DFT results

* cubic TiPH in No. 216: r²SCAN volume 14.2 Å³ per atom
* trigonal rubidium rhodium sulfide (RbRhS$_2$) in No. 164: r²SCAN energy of formation -0.91 eV per atom